{"formula": "Cs2Ag2Si3C", "sg": "Pmm2", "xc": "r2SCAN+D3(BJ)", "remark": "doubtful", "reciprocal of the direction-averaged inverse hole effective mass [mₑ]": 1.361}
{"formula": "cesium rubidium indium bromide (CsRb2InBr4)", "sg": "P2/m", "case": "under uniaxial strain of +1.2% in the [010] direction", "xc": "PET-MAD-S 1.6 (machine-learned potential)", "strain-induced change in total energy [meV/atom]": 0.295, "uniaxial stress (+ tensile, − compressive) [GPa]": 0.169}
{"formula": "indium scandium aluminum nitride (In2ScAl2N5)", "sg": "R3m", "xc": "r2SCAN", "remark": "without LO-TO splitting", "ω_max(Γ) [cm^-1]": 814}
{"formula": "sodium lithium telluride (NaLiTe)", "sg": "F-43m", "xc": "AM05", "elastic stiffness coefficient c44 [GPa]": 10.99, "Poisson's ratio ν_H in the Hill approximation": 0.283, "polycrystalline P-wave velocity [km/s]": 3.535, "polycrystalline transverse sound velocity [km/s]": 1.944, "θ_D from the mean sound velocity [K]": 211.6}
{"formula": "palladium lead fluoride (PdPbF6)", "sg": "R-3", "xc": "PBEsol", "lowest ω_opt(Γ) (< 0 if imaginary) [cm^-1]": 87.45, "⟨ε_∞⟩": 3.939, "mean long-wavelength refractive index": 1.985}
{"formula": "vanadium niobium molybdenum silicide (V2NbMoSi4)", "sg": "Pmm2", "xc": "HISS", "volume [Å^3/atom]": 14}
{"formula": "intermetallic WMnFeAl", "sg": "F-43m", "xc": "r2SCAN+rVV10", "volume [Å^3/atom]": 12}
{"formula": "B3N2P", "sg": "I-4m2", "xc": "HSE06", "calculated minimum direct band gap [eV]": 2.718}
{"formula": "AlAgCu4", "sg": "F-43m", "xc": "LDA", "formation enthalpy [eV atom⁻¹]": 0.0}
{"formula": "intermetallic SrMg6InGa", "sg": "P4mm", "xc": "PBEsol+D3(BJ)", "near-Fermi-level density of states (DOS, window half-width ≈ 0.4 eV) [states/eV per atom]": 0.387}
{"formula": "barium tin fluoride (BaSnF6)", "sg": "Fm-3m", "case": "ε_biax = -0.8% in the (001) plane", "xc": "r2SCAN", "remark": "without LO-TO splitting", "ω_max(Γ) [cm^-1]": 611}
{"formula": "Zn3PI3", "sg": "Pm", "case": "-3.6% uniaxial strain along [100]", "xc": "r2SCAN+D4", "strain-induced change in total energy [meV/atom]": 8.178, "uniaxial stress (+ tensile, − compressive) [GPa]": -2.495}